{"compound": "Al₅N₆Sc (10-10) surface", "space_group": "P31m, No. 157", "system": "film 9.6 angstroms in thickness", "method": "r2SCAN meta-GGA", "surface energy [J/m²]": 2.38}
{"compound": "Ta₄TiW₅ (110) surface", "space_group": "P4/mmm, No. 123", "system": "film 4.5 angstroms in thickness", "method": "r2SCAN meta-GGA", "work function [eV]": 4.65}